Simulation summary

| compound | symmetry | functional | result |
|---|---|---|---|
| Co5Al4Si | P4/mmm | GGA-PBEsol | average DOS within approximately ±0.2 eV of the Fermi level 0.519 states/eV per atom; largest on-site spin moment 0.468 Bohr magnetons |
| YCr3Ni2 intermetallic | P6/mmm, no. 191 | r2SCAN meta-GGA | computed band gap Eg 0.00 eV |